crystal & symmetry & case & functional & work function [eV] \\
\hline
CoCuAl(100) surface & I4mm & slab thickness = 7.2 Å & DFT-PBEsol & 4.4 \\